Computed values

At the r2SCAN, on the structure from r2SCAN+rVV10 level, NaBP2O7 (Aem2, no. 39) shows a high-frequency dielectric constant calculated with r2SCAN of 2.13. According to r2SCAN, on the structure from r2SCAN+rVV10, AcCl3 (P63/m) has a high-frequency dielectric constant calculated with r2SCAN of 3.26. At the r2SCAN, on the structure from r2SCAN+rVV10 level, KLiBe2F6 (P42/n, no. 86) shows a high-frequency dielectric constant calculated with r2SCAN of 1.70. At the r2SCAN, on the structure from HSE06 level, LiZnP (F-43m, no. 216) shows a high-frequency dielectric constant calculated with r2SCAN of 8.81.